Relaxed structures from a DFT study of Co on Al's site in InAl3As4 (P-43m)

They can include metastable forms and reference structures, such as a clean host or a free molecule. Learned potentials proposed many of the starting structures, and made any amorphous part.

A periodic cell (Al17As24CoIn6, net moment 4 μB), relaxed in DD-RSH-CAM:
48
Lattice="-5.7807 -5.7807 5.7807 -5.7807 5.7807 5.7807 -5.7807 0 -11.5614" pbc="T T T"
In -5.779 0.008 -11.537
As -7.347 1.484 -7.287
Al -8.658 -2.895 -5.773
In -11.563 -0.024 -5.753
In -5.779 0.008 -5.81
Al -8.689 2.883 -5.784
As -10.007 -4.293 -4.272
As -7.277 -1.495 -4.273
As -10.066 1.509 -4.271
Co -11.563 -2.892 -2.886
Al -8.646 0.031 -2.889
Al -2.891 -0.001 -2.89
Al -11.565 2.893 -2.889
As -7.28 -4.286 -1.514
As -9.985 -1.486 -1.511
As -4.278 -1.505 -1.509
As -13.066 1.512 -1.508
As -7.264 1.526 -1.511
As -10.047 4.274 -1.513
Al -8.65 -2.896 -0.004
In -11.559 -0.019 -0.033
In -5.786 -0.002 -0.001
Al -8.667 2.892 -0.004
As -10.048 -4.28 1.491
As -13.052 -1.523 1.486
As -7.29 -1.5 1.514
As -1.515 -1.506 1.511
As -10.059 1.501 1.492
As -4.286 1.496 1.515
As -7.285 4.28 1.505
Al -11.544 -2.891 2.874
Al -5.805 -2.892 2.904
Al -14.429 -0.02 2.871
Al -8.672 0.007 2.891
Al -2.918 -0.023 2.906
Al -11.561 2.887 2.885
Al -5.789 2.888 2.895
As -7.298 -4.279 4.293
As -10.054 -1.503 4.264
As -4.292 -1.528 4.292
As -7.285 1.5 4.293
As -4.287 4.278 4.274
Al -8.695 -2.894 5.788
In -11.555 -0.002 5.776
Al -8.678 2.892 5.786
As -7.357 -1.484 7.293
As -10.079 1.526 7.293
Al -8.7 0.028 8.672

A periodic cell (Al17As24CoIn6, charge +2), relaxed in DD-RSH-CAM:
48
Lattice="-5.7807 -5.7807 5.7807 -5.7807 5.7807 5.7807 -5.7807 0 -11.5614" pbc="T T T"
As -7.376 1.554 -7.402
In -5.717 0.057 -5.861
Al -8.646 -2.844 -5.785
Al -8.701 2.94 -5.777
In -11.574 -0.051 -5.719
As -7.274 -1.441 -4.311
As -10.076 1.528 -4.285
As -9.99 -4.211 -4.146
As -13.098 -1.566 -4.105
Co -11.57 -2.927 -2.865
Al -2.893 -0.001 -2.892
Al -8.643 0.069 -2.948
Al -11.564 2.921 -2.889
Al -14.471 0.066 -2.841
As -10.013 -1.549 -1.658
As -7.235 -4.298 -1.514
As -4.273 -1.519 -1.531
As -15.849 -1.439 -1.477
As -13.055 1.531 -1.493
As -7.28 1.518 -1.504
As -10.021 4.266 -1.52
In -11.547 -0.043 -0.065
Al -8.649 -2.927 -0.048
In -5.798 -0.039 -0.029
Al -8.662 2.879 0.018
In -0.064 0.057 0.063
As -10.047 -4.257 1.483
As -13.029 -1.526 1.481
As -7.314 -1.515 1.479
As -1.538 -1.509 1.518
As -10.052 1.463 1.478
As -4.333 1.479 1.511
As -7.286 4.265 1.532
Al -11.547 2.887 2.846
Al -11.539 -2.894 2.901
Al -5.807 -2.905 2.875
Al -14.389 -0.033 2.902
Al -8.673 -0.018 2.891
Al -2.962 -0.04 2.871
Al -5.8 2.882 2.938
As -7.306 -4.254 4.298
As -10.027 -1.517 4.3
As -4.322 -1.532 4.297
As -7.291 1.458 4.309
Al -8.694 -2.918 5.832
In -11.547 -0.035 5.801
Al -8.679 2.88 5.764
As -10.061 1.514 7.282

A periodic cell (Al17As24CoIn6, charge +2, net moment 4 μB), relaxed in DD-RSH-CAM with forces of up to 0.12 eV/Å left:
48
Lattice="-5.7807 -5.7807 5.7807 -5.7807 5.7807 5.7807 -5.7807 0 -11.5614" pbc="T T T"
As -7.442 1.451 -7.224
Al -8.631 -2.885 -5.813
In -5.689 0.023 -5.819
In -11.596 -5.731 -5.728
In -11.59 -0.047 -5.738
Al -8.743 2.903 -5.741
As -7.272 -1.473 -4.32
As -10.105 1.505 -4.256
As -9.947 -4.242 -4.244
Al -8.623 0.04 -2.931
Al -2.877 -0.01 -2.888
Al -11.58 2.905 -2.888
Co -11.588 -2.943 -2.841
As -7.235 -4.255 -1.524
As -15.866 -1.469 -1.471
As -9.928 -1.5 -1.524
As -4.264 -1.507 -1.522
As -13.06 1.494 -1.532
As -7.261 1.53 -1.514
As -10.025 4.275 -1.539
In -11.567 -0.045 -0.054
Al -8.606 -2.907 0.001
In -5.783 -0.016 -0.019
Al -8.653 2.896 -0.015
As -10.02 -4.256 1.499
As -13.049 -1.526 1.475
As -7.272 -1.49 1.511
As -1.526 -1.486 1.522
As -10.032 1.486 1.464
As -4.305 1.509 1.522
As -7.28 4.274 1.513
Al -11.525 2.896 2.847
Al -11.542 -2.892 2.87
Al -5.82 -2.904 2.903
Al -2.973 -0.054 2.888
Al -14.381 -0.025 2.89
Al -8.674 -0.021 2.888
Al -5.799 2.89 2.923
As -7.319 -4.258 4.296
As -10.066 -1.506 4.26
As -4.324 -1.537 4.303
As -7.315 1.499 4.289
Al -8.72 -2.893 5.786
In -11.543 -0.02 5.782
Al -8.677 2.899 5.789
As -7.383 -1.507 7.305
As -10.079 1.542 7.294
Al -8.726 0.013 8.67

A periodic cell (Al17As24CoIn6, charge +2), relaxed in DD-RSH-CAM:
48
Lattice="-5.7807 -5.7807 5.7807 -5.7807 5.7807 5.7807 -5.7807 0 -11.5614" pbc="T T T"
As -7.302 -1.497 -10.037
As -7.414 1.491 -7.265
As -10.088 4.301 -7.249
Al -8.638 -2.873 -5.8
In -5.707 0.043 -5.825
In -11.576 -0.057 -5.733
Al -8.73 2.904 -5.745
As -9.958 -4.262 -4.252
As -7.261 -1.467 -4.319
As -10.095 1.497 -4.259
Co -11.577 -2.91 -2.876
Al -8.626 0.03 -2.925
Al -2.879 -0.005 -2.893
Al -11.571 2.9 -2.884
As -7.249 -4.258 -1.527
As -9.941 -1.521 -1.525
As -4.262 -1.504 -1.518
As -13.063 1.507 -1.516
As -7.263 1.531 -1.522
As -10.035 4.277 -1.525
In -11.569 -0.04 -0.054
Al -8.602 -2.905 0.014
In -5.789 -0.014 -0.023
In -0.047 0.045 0.046
Al -8.656 2.891 -0.015
As -10.021 -4.262 1.494
As -13.04 -1.526 1.48
As -7.265 -1.489 1.518
As -10.038 1.483 1.467
As -4.31 1.525 1.534
As -7.288 4.279 1.502
Al -11.533 2.894 2.85
Al -11.534 -2.897 2.869
Al -5.807 -2.902 2.902
Al -14.388 -0.033 2.897
Al -8.672 -0.015 2.887
Al -2.958 -0.041 2.882
Al -5.825 2.894 2.928
As -7.305 -4.266 4.287
As -10.064 -1.5 4.258
As -4.31 -1.531 4.297
As -7.308 1.475 4.311
Al -8.725 -2.911 5.767
In -11.544 -0.015 5.786
Al -8.676 2.892 5.79
As -7.408 -1.524 7.315
As -10.074 1.532 7.293
Al -8.729 0.021 8.696

A periodic cell (Al17As24CoIn6, charge +1, net moment 3 μB), relaxed in DD-RSH-CAM:
48
Lattice="-5.7807 -5.7807 5.7807 -5.7807 5.7807 5.7807 -5.7807 0 -11.5614" pbc="T T T"
As -7.426 1.471 -7.24
Al -8.64 -2.885 -5.815
In -5.708 0.015 -5.806
Al -8.744 2.897 -5.743
As -9.952 -4.263 -4.265
As -7.281 -1.484 -4.307
As -10.105 1.494 -4.259
Al -8.637 0.043 -2.923
Al -2.885 -0.007 -2.891
Al -11.575 2.902 -2.89
Co -11.57 -2.94 -2.844
As -7.248 -4.282 -1.516
As -9.933 -1.504 -1.511
As -4.271 -1.511 -1.52
As -13.057 1.498 -1.525
As -7.262 1.52 -1.514
As -10.035 4.277 -1.537
In -11.572 -0.042 -0.051
Al -8.603 -2.906 0.005
In -5.777 -0.009 -0.007
In -0.042 0.041 0.039
Al -8.659 2.896 -0.015
As -10.031 -4.255 1.496
As -13.055 -1.529 1.481
As -7.274 -1.496 1.514
As -1.527 -1.492 1.524
As -10.042 1.485 1.466
As -4.297 1.51 1.518
As -7.285 4.277 1.504
Al -11.546 -2.887 2.877
Al -5.801 -2.903 2.898
Al -14.394 -0.014 2.885
Al -8.667 0 2.889
Al -2.961 -0.039 2.904
Al -11.542 2.887 2.858
Al -5.802 2.9 2.912
As -7.314 -4.255 4.291
As -10.059 -1.503 4.26
As -4.321 -1.535 4.301
As -7.293 1.501 4.289
Al -8.708 -2.879 5.791
In -11.542 -0.009 5.782
In -5.822 -0.039 5.813
Al -8.673 2.893 5.783
As -7.363 -1.511 7.315
As -10.074 1.527 7.286
Al -8.705 0.022 8.668
As -10.079 -1.473 10.08

A periodic cell (Al17As24CoIn6, charge +1, atomic moments summing to 1.2 μB), relaxed in r2SCAN with forces of up to 0.13 eV/Å left:
48
Lattice="-5.7807 -5.7807 5.7807 -5.7807 5.7807 5.7807 -5.7807 0 -11.5614" pbc="T T T"
As -7.304 -1.495 -10.033
As -7.29 1.624 -7.379
As -10.051 -1.514 -7.28
As -10.096 4.314 -7.233
In -5.734 0.064 -5.863
Al -8.634 -2.875 -5.788
Al -8.703 2.905 -5.776
In -11.603 -5.717 -5.714
In -11.559 -0.074 -5.727
As -7.24 -1.463 -4.334
As -10.069 1.488 -4.276
As -10.055 -4.157 -4.185
As -13.065 -1.615 -4.16
Co -11.56 -2.903 -2.893
Al -14.477 -0.009 -2.856
Al -8.646 -0.009 -2.937
Al -2.886 -0.005 -2.893
Al -11.562 2.894 -2.891
Al -5.778 2.877 -2.895
As -10.054 -1.618 -1.623
As -7.229 -4.286 -1.515
As -4.266 -1.526 -1.526
As -13.06 1.489 -1.511
As -7.298 1.491 -1.521
As -10.031 4.286 -1.538
In -11.56 -0.072 -0.067
Al -8.631 -2.926 -0.027
In -5.788 -0.021 -0.027
Al -8.667 2.886 -0.014
As -10.039 -4.262 1.489
As -13.067 -1.509 1.491
As -7.288 -1.512 1.487
As -10.043 1.455 1.459
As -4.331 1.495 1.513
As -7.289 4.26 1.513
Al -11.54 2.882 2.84
Al -5.783 -2.9 2.882
Al -14.416 0.024 2.892
Al -8.671 -0.026 2.887
Al -2.919 0.022 2.88
Al -5.804 2.887 2.934
As -7.3 -4.253 4.286
As -10.051 -1.521 4.281
As -7.293 1.454 4.314
Al -8.709 -2.923 5.806
In -11.543 -0.022 5.793
Al -8.67 2.886 5.785
As -10.042 1.497 7.292
